formula  symmetry  case  method  remark  result
Rb2KAt3  P-3m1  -  LDA  -  wavenumber of the lowest-lying optical phonon at the Brillouin zone centre (negative if imaginary) 36.32 cm^-1
SnSi3  #8  -  PET-OMAD-S (machine-learned potential)  -  ΔHf 0.1 eV per atom
TlRbBi2S4  C2  -  HSE06  without LO-TO splitting  highest-frequency Γ mode without LO–TO splitting 304 cm^-1
ZnInGaSe2STe  #1  -  r2SCAN  -  harmonic mean of the directional hole effective masses 0.362 mₑ; highest phonon frequency at q = 0 for the cell used in the calculation 320.6 cm^-1; mixing energy relative to ZnInGaSe3Te and ZnInGaS3Te in the P1 structure 1.871 meV per atom
Ga4Al3PAs6  #160  under uniaxial strain of -3% in the [0001] direction  MVS  -  theoretical bandgap 1.8 eV
WMoIrAl  Pmmm  -  PET-OMat-S (machine-learned potential)  without LO-TO splitting  highest-frequency Γ mode without LO–TO splitting 332 cm^-1
Mn3FeAl4  P4/mmm  -  PBEsol  -  magnetization M 0.8 μB per atom
ZrTiHfN3  #44  -  PBEsol  -  volumetric mass density 9.117 g/cm3; avg. NN distance rNN 2.189 Å; cell length a 3.138 Å; length of lattice vector b 4.441 Å; unit cell dimension c 9.401 Å; ⟨dNN⟩ (Hf site, 6-fold coordination) 2.216 Å